Calculated properties

clean Si-Co-Si trilayer-terminated CoSi2(111), surface Si atom (bonded to 3 Co, and to N of the adsorbate; 0.2 Å above the adsorbate-free surface's top heavy atom) beside intact adsorbed SiMe3(NMe2), coverage = 0.91/nm2 | r2SCAN on r2SCAN+rVV10 geometries | Bader atomic charge q(Si) in the electronic ground state 0.80 e | Bader charge on Si in the core-hole state, including the charge of the hole -0.01 e
ZnInGaO4 (R3m), P on O's site, ordered model, (3 Ga + 1 Zn)-coordinated O site, charge -1, no free-carrier scattering, 1e20 defects/cm³ | HSE06 (partly with r2SCAN force constants) + T-matrix and Boltzmann transport (remark: the same calculation in r2SCAN missed its lab check on dopants that give free carriers; the defect's scattering is probably a little low; the real, disordered material conducts heat much less well) | average phonon-defect scattering rate at 0.5 THz due to force-constant changes only 0.13 ns⁻¹ | average phonon-defect scattering rate at 1 THz due to force-constant changes only 3.5 ns⁻¹ | average phonon-defect scattering rate at 1.5 THz due to force-constant changes only 68 ns⁻¹ | average phonon-defect scattering rate at 2 THz due to force-constant changes only 180 ns⁻¹ | average phonon-defect scattering rate at 3 THz due to force-constant changes only 76 ns⁻¹ | average phonon-defect scattering rate at 4 THz due to force-constant changes only 80 ns⁻¹